In3GaP3As (P3m1) / DFT (r2SCAN) / calculated energy band gap 0.4 eV